Calculated properties

| compound | space group | case | functional | remark | E_form [eV] |
|---|---|---|---|---|---|
| orthorhombic Cd2SSe | Pmm2 | neutral vacancy on the Cd sublattice (V_Cd) (site 6 of 6), 32-atom cell, from the pure elements | HSE06 | doubtful: it includes the strain energy of another functional's geometry | 4.47 |
| tetragonal Ba2Pt3ZnSi4 | P-4m2 | neutral Si self-interstitial (Si_i), 30-atom cell, from the pure elements | PET-OMAD-S (machine-learned potential) | - | 1.11 |
| hexagonal ScInAl | P-6m2 | neutral In-on-Sc antisite (In_Sc), 36-atom cell, from the pure elements | TM | doubtful: it includes the strain energy of another functional's geometry | 1.89 |
| trigonal Ni2Cu7 | P-31m | neutral vacancy on the Ni sublattice (V_Ni), 27-atom cell, Ni-rich | r2SCAN+rVV10 | - | 1.34 |
| triclinic Ca3IrSn3 | P-1 | neutral N interstitial (N_i), 28-atom cell, from the pure elements | r2SCAN | - | 0.29 |
| rhombohedral In8As7Sb | R3 | neutral vacancy on the In sublattice (V_In) (site 4 of 4), 32-atom cell, from the pure elements | HSE06 | doubtful: it includes the strain energy of another functional's geometry | 2.36 |
| tetragonal CaPd2O4 | I41/a | neutral Ca-on-Pd antisite (Ca_Pd), 28-atom cell, from the pure elements | PBEsol | doubtful: it relaxed to a cell whose proportions differ from the given one's by over 8% | -3.07 |
| cubic CuPtSb | F-43m | neutral vacancy on the Pt sublattice (V_Pt), 24-atom cell, from the pure elements | r2SCAN | - | 1.32 |